First-principles data

Formula & System & Functional & Remark & Result \\
\hline
a-InGaZnO$_4$ (cooling rate 3 K/ps) & O atom (bonded to 1 Ga and 3 Zn; 2.68 Å from the defect) at interstitial H (charge +1; as a hydroxyl; nearest metals Zn at 2.4 Å, Zn at 2.5 Å, In at 2.7 Å, Ga at 2.7 Å and Zn at 2.8 Å) & HSE06 on r2SCAN geometries & such values missed their lab check; a learned potential made the glass; includes a lasting rearrangement of the glass & ¹⁷O NMR quadrupolar coupling parameter C_Q -3.24 MHz \\
a-SiO$_2$ with a surface OH coverage of 4.1 per nm² & reaction BuCCH → C6H10(HO)* (in which the surface's Si-O bond parts, with what it took from the surface in brackets; BuCCH = 1-hexyne), lateral cell area: 1.45 nm² & r2SCAN+rVV10 & one patch of a glass that a learned potential made; the slab has a lower form & C–Si bond length of the newly formed bond in the product 1.80 Å; C–O bond length of the newly formed bond in the product 1.35 Å \\
O-doped Σ3 (110) twist grain boundary of bcc Mo & solute in interstitial positions, 2.37 per nm² of boundary area & PBEsol + Landauer transport & the same calculation in r2SCAN missed its lab check on pure metals' clean boundaries; may not be converged & solute-induced increase in specific grain boundary resistance 0.164 fΩ m²; RA 0.905 fΩ m²; average electron reflection coefficient 52.0 %; Landauer G/A 0.5745 ×10¹⁵ S/m² \\
clean (0001) surface of ruthenium & tetrakis(dimethylamido)hafnium adsorbed on a full inhibitor layer of methoxytrimethylsilane (bound by SiMe3(OMe) → SiC4H11O* + ½ H2; 2.5 per nm²), less one molecule per cell,, 1.57 nm² slab cell, gas phase at 10 Pa & transition-state theory on rev-vdW-DF2//r2SCAN+rVV10 & not checked against measurements; with estimated vibrations & log10(θ) at adsorption-desorption equilibrium for the intact molecule, 250 °C, reactions ignored -9.7 \\